First-principles data

[DFT-HSE06] Ta3N5 [Cmcm], interstitial Ru: nearest-neighbour Ru–N distance, charge state +5 = 2.09 angstrom, nearest-neighbour Ru–N distance, charge state +4 = 2.13 angstrom, nearest-neighbour Ru–N distance, charge state +2 = 2.07 angstrom, nearest-neighbour Ru–N distance, charge state +1 = 2.15 angstrom, nearest-neighbour Ru–N distance, charge state 0 = 2.14 angstrom
[DD-RSH-CAM] zinc-blende AlP [F-43m], interstitial Cl (remark: a lower state may be missing; this method missed its lab check): trap level Et − Ev (+/−) = 1.63 eV, trap depth Ec − Et (+/−) = 0.86 eV
[DFT-PBEsol] monoclinic (P21/c) ZrO2 with Se on 1.56% of the anion sites, no external stress, supercell composition Zr32O63Se (remark: not checked against measurements): ⟨ε∞⟩ = 5.51
[detailed balance with unit sticking on RPBE//rev-vdW-DF2] I adatom on Ni(111) (remark: the same calculation in rev-vdW-DF2 missed its lab check on binding energies): log10 of the desorption rate constant in s⁻¹ at 200 °C = -12.0, log10 of the desorption rate constant in s⁻¹ at 300 °C = -7.5, log10 of the desorption rate constant in s⁻¹ at 400 °C = -4.3
[optB88-vdW on rev-vdW-DF2 geometries] bare Cu(111) surface, ordered monolayer of the alkyne C12H5F17 (R-C≡CH → RCC* + ½ H2, R = 1H,1H,2H,2H-perfluorodecyl), 3.64 molecules/nm², 2 per cell (remark: this kind of calculation missed its lab check; such changes were mostly too negative; noisy by about 0.05 eV): work function shift ΔΦ on coating = -0.06 eV
[ωB97X-D3(BJ)] gaseous NbI3⁻, quartet, anion of: niobium triiodide: net atomic charge of niobium in the Hirshfeld scheme = 0.13 e, Hirshfeld partial charge on each iodine atom = -0.38 e, Hirshfeld spin population on the Nb atom = 2.68, per-atom I Hirshfeld spin population = 0.11
[PBE0-D3(BJ)//ωB97X-D3(BJ)] the gas-phase ion-pair formation e⁻ + ZrCl2Br2 → ZrClBr2⁺ + Cl⁻ + e⁻ (remark: not checked against measurements): Eth (thermochemical, 0 K) = 9.02 eV
[r2SCAN-D4//ωB97X-D3(BJ)] reaction BF2Br(g) + e⁻ → BFBr⁺(g) + F(g) + 2e⁻ (remark: not checked against measurements): Eth (thermochemical, 0 K) = 14.85 eV